[PBE] Pb3STe2 (space group I4/mmm), (100) surface, 8.9 Å film: ionization potential (IP) = 4.67 eV
[HSE06@PBE] SiHfO4 (space group P4/nbm), (100) surface, 7.5 Å film: ionization potential (IP) = 8.81 eV
[optB86b-vdW] Sn4TeS3Se4 (space group P3m1, No. 156), nanosheet, number of layers: 1: ionization potential (IP) = 6.10 eV
[PBEsol] (0 0 1) HfZrO4 surface (space group P2_1/c, No. 14), film thickness 10.8 Å: ionization potential (IP) = 6.55 eV
[LDA] PbSnO2 (space group P4/nmm, No. 129), nanosheet, 3-layer slab (remark: doubtful): ionization potential (IP) = 3.74 eV
[PBE] lautite (CuAsS), (1 0 0) face, film thickness 22.9 Å: ionization potential (IP) = 4.33 eV
[LDA] (11-20) Al3BAs4 surface (space group R3m, No. 160), film thickness 5.8 Å: ionization potential (IP) = 4.86 eV
[HSE06] (11-20) Al3As2Sb surface (space group P3m1, No. 156), film thickness 4.1 Å: ionization potential (IP) = 5.96 eV
[r2SCAN] W2S3Se (space group Cm, No. 8), nanosheet, number of layers: 1 (remark: doubtful): ionization potential (IP) = 5.52 eV
[PBEsol] ScInN2 (space group P3m1), (11-20) surface, 5.3 Å film: ionization potential (IP) = 4.43 eV
[r2SCAN] (11-20) MgZn2Te3 surface (space group P3m1, No. 156), film thickness 4.4 Å: ionization potential (IP) = 5.83 eV
[HSE06@PBE] InS (space group C2/m, No. 12), nanosheet, number of layers: 1: ionization potential (IP) = 6.22 eV
[PBE] (11-20) InGaAsP surface (space group P3m1, No. 156), film thickness 4.1 Å: ionization potential (IP) = 5.54 eV
[r2SCAN] monoclinic HfO2 (space group P21/c), (010) surface, 10.4 Å film: ionization potential (IP) = 3.77 eV
[HSE06@PBE] (0 0 1) orthorhombic SnF2 surface, film thickness 12.4 Å (remark: doubtful: the cells may differ in a second way, such as a distortion that only some of them made, so their differences needn't come from the stated change): ionization potential (IP) = 6.32 eV
[PBE+D3] (0001) SnO2 surface (space group P3_221, No. 154), film thickness 8.5 Å: ionization potential (IP) = 7.41 eV; vs measured: SnO2 (P42/mnm): ionisation energy 7.9 eV (valence band maximum relative to vacuum)